First-principles data

oxygen-doped 2H-WSe2 (P63/mmc) at a doping concentration of 2.0×10²¹ cm⁻³ (6.25% of Se sites), periodically doped bulk layered solid, neutral dopants, cell held at the pristine r2SCAN+rVV10 size and shape, no spin-orbit interaction / HSE06 on r²SCAN+rVV10 geometries (remark: not checked against measurements) / ΔEV on doping (host-core aligned): 0.165 eV / spectral weight retained by the valence band edge: 86 % / proportion of the VBM wavefunction residing on O: 6.8 % / host-core-aligned shift of the conduction band minimum (CBM) with doping: 0.148 eV / CBM spectral weight: 85 % / O share of the CB edge: 1.1 %
wurtzite AlN, (B_Al–Va_N) defect complex, μ_tot(q = 0) = 1 μB, μ_tot(q = -1) = 0 μB / HISS (remark: a lower electronic state was found; one vibration describes it poorly; such barriers missed their lab check, and real ones can be far lower) / Eb,n (classical, CC diagram, q = 0 before capture): 0.03 eV / Marcus-theory energy barrier to electron capture, initial charge 0: 0.02 eV / Marcus barrier for valence-band hole capture by the -1 charge state: 1.82 eV
bare Ru(0001) surface, C atom (bonded to H and 2 C, and to Ru of the surface; C-C 1.43 to 1.46 Å, C-surface Ru 2.22 Å) of intact adsorbed Ru(acac)3, adsorbed at a surface density of 0.63 × 10¹⁴ per cm² / r²SCAN ΔSCF on r²SCAN+rVV10 geometries (remark: its lab check passed, but had no case like this; partly dissociated, with a bond stretched by over 18%) / C 1s core-level binding energy (CLBE, Fermi-level reference, aligned to one measured peak): 284.01 eV
bare Cu2O(111) surface, surface Cu atom (bonded to O; 1.1 Å below the adsorbate-free surface's top heavy atom; one of 4 alike) beside reacted SiHMe3 (split into C3H9Si (on O) and OH (with O from the slab, with no bond to the surface)), adsorbed at a surface density of 0.81 × 10¹⁴ per cm² / HSE06 ΔSCF on r²SCAN+rVV10 geometries (remark: its lab check passed, but had no case like this; another termination may be more stable; the surface is metastable, as it has a lower form; includes a rearrangement of the slab; other products may be lower; less sure for a transition metal in a compound) / Cu 2p3/2 relative binding energy (substrate line set to zero): 0.23 eV